DFT results

Crystal & Space group & Case & Functional & Nuclear quadrupole coupling constant (NQCC) of gallium-69 [MHz] & Spin-up minus spin-down electron count in the atom's Voronoi cell [electrons] \\
\hline
beta-Ga$_2$O$_3$ & - & Be$_{Ga}$–In$_{Ga}$ complex, charge 0, spin 1/2, on the Ga site with 4 O at a mean 1.84 Å and the Ga site with 6 O at a mean 2.00 Å, about C1 symmetry, nucleus: Ga with 6 O at 1.91 to 2.10 Å, 2.1 Å from the atom with the most spin & DD-PBE0 on HSE06 geometries & 19.0 & -0.006 \\
wurtzite GaN & P63mc & Mn on Ga's site next to O on N's site, charge 0, spin 5/2, about Cs symmetry, nucleus: Ga with 4 N at 1.91 to 1.96 Å, 3.16 Å from the atom with the most spin, mean of 2 alike & DD-PBE0 on HSE06 geometries & -9.11 & 0.009 \\